DFT results

With optB88-vdW//rev-vdW-DF2, we obtain for SiH3SiH2SiH2 adsorbed on Si-terminated PtSi(011) (axes b < a < c) precovered with 3.8 CH2CHCH2 per nm² (1.58 nm² cell) (remark: the same calculation in rev-vdW-DF2 missed its lab check on clean surfaces) a formation energy referenced to gas-phase SiH4 and H2 of -0.79 eV and a change in adsorption energy relative to the clean surface (positive = weaker binding) of 0.29 eV.
With HSE06, we obtain for Ir_Zr in monoclinic zirconium oxide (P21/c) (charge -2, spin 1/2, about C1 symmetry, nucleus: Zr with 7 O at 2.05 to 2.34 Å, 3.63 Å from the atom with the most spin) (remark: this charge is never the stable one) an integrated spin magnetization in the atom's Voronoi volume of 0.007 electrons, a PAW-sphere s spin population of the atom of 0.002 electrons, a spin-up minus spin-down p occupation in the atom's PAW sphere of 0.001 electrons and a d-projected spin magnetization within the atom's PAW sphere of 0.006 electrons.
With r2SCAN, we obtain for Ge_P substitutional defect at a 30° Shockley partial with P core in BP (boron monophosphide) (F-43m) (Burgers vector 1/6⟨112⟩, line along ⟨110⟩, glide plane (111), core structure: glide set, with its core atoms paired along the line, one defect per 12.8 Å of line) (remark: this method missed its lab check in Si; includes the potential of a charged line, which depends on the cell) an E_b to the dislocation (q = -1, E_b > 0 attractive) of 0.92 eV.
Calculations on an In atom (bonded to 5 O at 2.10 to 2.24 Å) in amorphous 1:1:4 indium-gallium-zinc oxide (defect-free, quenched sample 6) with r2SCAN with semicore states (remark: such values missed their lab check, which had only other elements; a learned potential made the glass) yield a ¹¹⁵In C_Q of -117 MHz.
Calculations on the reaction Pt(CH3)3Cp(g) + 8 (CH3)2NNH2(g) → Pt(s) + 8 CH3NCH2(g) + 8 HCN(g) + 15 H2(g) with r2SCAN+rVV10//rev-vdW-DF2 (remark: this method missed its lab check, putting depositions too far uphill) yield an electronic energy of reaction of 16.33 eV, a Gibbs free energy of reaction at 200 °C and 1 bar partial pressure of each gas of -2.65 eV, a Gibbs free energy of reaction at 300 °C and 1 bar partial pressure of each gas of -5.74 eV and a Gibbs free energy of reaction at 400 °C and 1 bar partial pressure of each gas of -8.88 eV.
Calculations on an ordered monolayer of the phosphonic acid C12H24F3O3P (R-PO(OH)2 → RPO3H* + ½ H2, R = 12,12,12-trifluorododecyl) on bare Ag(111) (3.97 molecules per nm², 2 per cell) with r2SCAN+rVV10 on rev-vdW-DF2 geometries (remark: not checked against measurements) yield a ΔE_rxn per molecule (vs uncoated surface + gas, negative if favourable) of -2.42 eV and a bare-substrate work function of 4.55 eV.
Calculations on Al on Si's site next to a vacancy of O in ZrSiO4 (I41/amd) (charge 0, spin 1/2, about Cs symmetry, nucleus: Zr with 8 O at 2.12 to 2.28 Å, 3.63 Å from the atom with the most spin) with PBEsol on HSE06 geometries (remark: the isotropic part is numerically unsure by about 3 MHz; the isotropic part lacks core polarization) yield an a_iso(⁹¹Zr) of -15.2 MHz.
Calculations on a vanadium atom occupying a silicon lattice site complexed with the hydrogen interstitial in 4H-carborundum (4H polytype, charge -1, nearly C3v symmetry, local vibrational mode: the highest of 3, mainly a stretch of V-H) with r2SCAN yield an ω_harm of 1780 cm-1 and a harmonic LVM frequency ω after D-for-H substitution at the defect of 1275 cm-1.
With r2SCAN-D4//ωB97X-D3(BJ), we obtain for the reactant complex of the gas-phase oxidative addition IrCp + HCl → IrHCpCl (triplet) (remark: not checked against measurements; strong spin-orbit coupling is left out) a ΔH(298 K) relative to separated reactants of -94.3 kJ/mol.
With PBEsol on HSE06 geometries, we obtain for the (Sc_Al–Zr_Al) defect complex in wurtzite aluminium nitride (P63mc) (charge -1, spin 1, about Cs symmetry, nucleus: Sc with 4 N at 2.07 to 2.13 Å, part of the defect, 2.79 Å from the atom with the most spin) (remark: transition-metal guests' couplings missed their lab check; the orbital term is left out, and may be large) a ⁴⁵Sc isotropic hfc constant of -2.10 MHz and an axial ⁴⁵Sc HFC parameter b (A_∥ = A_iso + 2b) of 7.08 MHz.
Calculations on one H2 molecule in non-crystalline Y2Si2O7 (at one cell's lowest site, centred 2.5 Å from the nearest atom of the undisturbed glass, closest contact H to O 2.17 Å, at rest) with r2SCAN+rVV10 (remark: a learned potential made the glass) yield a harmonic vibrational frequency of the guest's highest mode with the glass atoms frozen of 4130 cm-1, a 2nd highest harmonic frequency of the guest (host atoms fixed) of 820 cm-1, a 3rd highest harmonic normal-mode frequency of the gas species with the glass network fixed of 660 cm-1, a 4th highest harmonic frequency from the guest-only partial Hessian of 490 cm-1, a 5th highest harmonic frequency from the guest-only partial Hessian of 480 cm-1 and a 6th highest harmonic frequency from the guest-only partial Hessian of 330 cm-1.
With HSE06 ΔSCF on r2SCAN+rVV10 geometries, we obtain for a surface O atom (bonded to 4 La; 0.7 Å below the adsorbate-free surface's top heavy atom) beside intact adsorbed hexafluoroacetylacetone (enol) on bare hexagonal La2O3(0001) (coverage 0.83 per nm²) (remark: its lab check passed, but had no case like this; a little less sure, as it converged slowly) an O 1s binding energy (referenced to the vacuum level of the adsorbate-free surface, calibrated to one measured line) of 533.02 eV.